First-principles data

C$_{3}$NbTaTi in P3m1, neutral vacancy on the carbon sublattice (VC) (site 3 of 6), supercell of 48 atoms / MS-B86bl / near-Fermi-level density of states (DOS, window half-width ≈ 0.4 eV): 0.318 states/eV per atom
NiPt in I4$_{1}$/amd / LDA / cell volume per atom: 12.5 Å^3/atom
RhY$_{4}$ in I$\bar{4}$2d, palladium incorporated on the rhodium sublattice (PdRh), on 1 of 6 sublattice sites / r2SCAN (remark: doubtful) / substitution energy E$_{sub}$: 0.43 eV
As$_{2}$Ge$_{2}$Sr in R$\bar{3}$m, two-dimensional (2D) nanosheet, 3 monolayers / r2SCAN+rVV10 / average distance from each atom to its closest neighbor: 2.705 angstrom / out-of-plane distance between the outermost atoms: 23.82 angstrom / mean interlayer distance: 8.583 angstrom
AgCo4MnTe8 in F-43m / PBEsol / cell volume per atom: 22.3 Å^3/atom
normal spinel magnesium aluminate, titanium incorporated on the magnesium sublattice (TiMg), on 1 of 8 sublattice sites / HSE06 / substitution energy E$_{sub}$: 1.91 eV
As$_{2}$PtSi$_{3}$ in P1, germanium incorporated on the silicon sublattice (GeSi) (site 1 of 6), on 1 of 18 sublattice sites / r2SCAN / calculated maximum gap around the Fermi energy: 0.498 eV / calculated ε(lowest unoccupied) − ε(highest occupied): 0.498 eV
ZrTa2Si2 in P4/mbm, (100) surface, 10.3 Å film / HSE06 (remark: doubtful: it includes the strain energy of another functional's geometry) / surface energy per unit area: 2.81 J m⁻²
Pt7PdGe2Si6 in Pm, neutral Pt vacancy (site 3 of 7), 32-atom cell / r2SCAN+D3(BJ) / near-Fermi-level density of states (DOS, window half-width ≈ 0.4 eV): 0.229 states/eV per atom
Sb4S2SeTe3 in Cm, sheet, 2 layers / PBEsol+D3(BJ) (remark: doubtful) / electron affinity: 5.81 eV
Pd$_{5}$S$_{2}$ in C2/c, (0 0 1) surface plane, slab thickness = 5.3 Å / HSEsol (remark: doubtful: it includes the strain energy of another functional's geometry) / surface energy per unit area: 0.82 J m⁻²
MgHgPbSiP4 in I-4 / HSE06 / heat of formation: -0.16 eV per atom
ordered MgZn$_{0.5}$Cd$_{0.5}$LaIn in P$\bar{4}$m2 / r2SCAN / cell volume per atom: 25.3 Å^3/atom
Cl$_{6}$In$_{2}$Zr in C2/m, (0 0 1) surface plane, slab thickness = 5.7 Å / SOGGA / electron affinity: 4.05 eV
C$_{6}$N$_{6}$PtRb$_{2}$ in P$\bar{3}$1m / DD-RSH-CAM / calculated E$_{gap}$: 10.44 eV
LiMgPtSb in F$\bar{4}$3m / r2SCAN+rVV10 / near-Fermi-level density of states (DOS, window half-width ≈ 0.2 eV): 0.091 states/eV per atom
AuBr$_{4}$Cl$_{2}$CuRb$_{2}$ in I4/mmm, (1 0 0) surface plane, slab thickness = 3.7 Å / PBEsol / surface energy per unit area: 0.17 J m⁻²
Fe$_{5}$Sb$_{4}$ in I4/m / PBEsol / wavenumber of the lowest-lying optical phonon at the Brillouin zone centre (negative if imaginary): 83.63 cm-1
CsHSe in R3m, Te substituting for Se, 1 in 16 / mBEEF / calculated maximum gap around the Fermi energy: 3.495 eV / calculated ε(lowest unoccupied) − ε(highest occupied): 3.495 eV
Mo$_{2}$PtTi$_{3}$ in Cmmm, (0 1 0) surface plane, slab thickness = 13.2 Å / r2SCAN+SOC (remark: doubtful: it includes the strain energy of another functional's geometry) / surface energy per unit area: 2.26 J m⁻²
B$_{2}$Ba$_{4}$N$_{4}$O in Cmce, gallium incorporated on the boron sublattice (GaB), on 1 of 8 sublattice sites / DD-RSH-CAM / calculated maximum gap around the Fermi energy: 4.515 eV / calculated ε(lowest unoccupied) − ε(highest occupied): 4.515 eV
Bi2Sb2S3Se3 in Pmc21 / SevenNet-0+D3(BJ) (machine-learned potential) / Hill shear modulus: 17.49 GPa / Hill-averaged Young's modulus: 44.43 GPa / VRH Poisson's ratio: 0.270
CsH$_{4}$KPd in I$\bar{4}$m2 / r2SCAN / average electron effective mass: 0.92 m_e
CrCo3 in Pm-3m / LDA / near-Fermi-level density of states (DOS, window half-width ≈ 0.4 eV): 1.462 states/eV per atom / spin polarisation in the vicinity of the Fermi level: 14.73 % / highest spin magnetic moment among all atomic sites: 0.569 Bohr magnetons